Simulation summary

formula & theory & remark & migration barrier of the Ti vacancy [eV] \\
\hline
Ti self-diffusion in bulk hcp Ti & RPBE & the same calculation in r2SCAN missed its lab check; not relaxed in its magnetic state & 0.62 \\